Calculated properties

platinum lead antimonide (Pt6PbSb) in P4/mmm, +1.5% uniaxial strain along [110] by PBE → density of electronic states g(E) within roughly 0.2 eV on either side of the Fermi level 0.527 states/eV per atom, energy relative to the unstrained structure 0.915 meV/atom, uniaxial normal stress (compression negative) 0.858 GPa
ThSb2 in P4/nmm, on the lattice of ThBi2 by r2SCAN → density of electronic states g(E) within roughly 0.2 eV on either side of the Fermi level 0.412 states/eV per atom
V6GeSi in Pm-3 by PBE → density of electronic states g(E) within roughly 0.2 eV on either side of the Fermi level 1.433 states/eV per atom
SiGa in F-43m by r2SCAN → density of electronic states g(E) within roughly 0.2 eV on either side of the Fermi level 0.541 states/eV per atom, ⟨vF⟩ 8.215 10⁵ m/s
intermetallic Co2NiCu2 in Immm by WC → density of electronic states g(E) within roughly 0.2 eV on either side of the Fermi level 0.930 states/eV per atom, DOS spin polarization near EF -60.93 %, largest local spin magnetic moment μ_spin 1.650 μB
ZrTi3Si3Ge in Pm, -1.2% biaxial strain in the (001) plane by LDA (VWN) → density of electronic states g(E) within roughly 0.2 eV on either side of the Fermi level 0.320 states/eV per atom
tantalum rhenium selenide (TaReSe4) in P-6m2 by PW91 → density of electronic states g(E) within roughly 0.2 eV on either side of the Fermi level 0.761 states/eV per atom
chromium manganese phosphide (CrMnP2) in P-3m1 by PBE → density of electronic states g(E) within roughly 0.2 eV on either side of the Fermi level 0.614 states/eV per atom, ⟨vF⟩ 2.867 10⁵ m/s, DOS spin polarization near EF -6.47 %, largest local spin magnetic moment μ_spin 1.613 μB
NaGaSeTe in R3m, on the lattice of InGaSeTe by PBE+D3(BJ) → density of electronic states g(E) within roughly 0.2 eV on either side of the Fermi level 0.970 states/eV per atom, ⟨vF⟩ 2.753 10⁵ m/s
Si5Ge3Sn2 in R3m by r2SCAN → density of electronic states g(E) within roughly 0.2 eV on either side of the Fermi level 0.173 states/eV per atom
TlScTe2 in P4/mmm by r2SCAN (remark: doubtful) → density of electronic states g(E) within roughly 0.2 eV on either side of the Fermi level 0.550 states/eV per atom
intermetallic NiAl2 in P-3m1 by rev-vdW-DF2 → density of electronic states g(E) within roughly 0.2 eV on either side of the Fermi level 0.424 states/eV per atom